Simulation summary

Cr2Mn (Cmcm), under biaxial strain of +1.6% in the (010) plane; r2SCAN meta-GGA; d_max from Mn to its first coordination shell 2.853 Å; (010) out-of-plane strain -1.341 %
Mn5Si (Cmmm), at 2 GPa; GGA-PBEsol; d_max from Mn to its first coordination shell 2.399 Å; (V − V_0)/V_0 -0.759 %
CoMnNi4 (Pmm2), at a pressure of 5 GPa; r2SCAN meta-GGA; d_max from Mn to its first coordination shell 2.541 Å; (V − V_0)/V_0 -2.504 %
AlMn3V2 (Cmmm); r2SCAN meta-GGA (remark: doubtful); d_max from Mn to its first coordination shell 3.035 Å
Ge4MnTi7 (C2/m), under biaxial strain of +1.6% in the (001) plane; GGA-PBEsol; d_max from Mn to its first coordination shell 2.580 Å; (001) out-of-plane strain -0.736 %
Mn2AlB2 MAB phase (Cmmm); r2SCAN meta-GGA; d_max from Mn to its first coordination shell 2.159 Å
Cr2MnSe4 (P-1), under biaxial strain of -3% in the (001) plane; GGA-PBEsol; d_max from Mn to its first coordination shell 2.584 Å; (001) out-of-plane strain 2.618 %